thermal ALD of NiSi2 on Si-terminated NiSi2(111) from NiCp(NO), then Si3H8 (doses: 10 Pa for 2 s then 100 Pa for 10 s, with 5 s purges) was studied in a mean-field microkinetic model on rev-vdW-DF2 (worse than guessing on published processes) (remark: this model missed its lab check; growth from the precursor alone may be false; the model has no sink for the precursor's carbon, so any that stays limits growth; saturation is unsure, as dense layers rebuild the surface; no growth of NiSi2, with solid Si3N4 favoured; that may be false, as this functional puts deposition too far uphill; not yet steady), where its net Ni atom uptake per ALD cycle at 100 °C equals 0.00 atoms/nm² and its net Si atom uptake per ALD cycle at 100 °C equals 0.0060 atoms/nm².
Within a mean-field microkinetic model on optB88-vdW//rev-vdW-DF2 (worse than guessing on published processes), thermal ALD of Ni2Si on Ni-terminated δ-Ni2Si(100) (axes b < a < c) from NiCp(NO), then SiH2I2 (doses: 10 Pa for 2 s then 100 Pa for 10 s, with 5 s purges) (remark: this model missed its lab check; the precursor already loosens a ligand as it lands; the model has no sink for the precursor's carbon, so any that stays limits growth; some by-products' volatility is assumed; saturation is unsure, as dense layers rebuild the surface; self-limited growth, off the film's composition, with solid SiC favoured) is found to have a net Ni atom uptake per ALD cycle at 300 °C of 2.3 atoms/nm² and a net Si atom uptake per ALD cycle at 300 °C of 4.7 atoms/nm².
Within a mean-field microkinetic model on RPBE//rev-vdW-DF2 (worse than guessing on published processes), NiSi thermal ALD on Ni/Si-terminated NiSi(111) using Ni(allyl)Cp followed by SiH3CH3 (doses: 10 Pa for 2 s then 100 Pa for 10 s, with 5 s purges) (remark: this model missed its lab check; the model has no sink for the precursor's carbon, so any that stays limits growth; no growth of NiSi; that may be false, as this functional puts deposition too far uphill) is found to have a net Ni atom uptake per ALD cycle at 100 °C of 0.00 atoms/nm² and a net Si atom uptake per ALD cycle at 100 °C of 0.00 atoms/nm².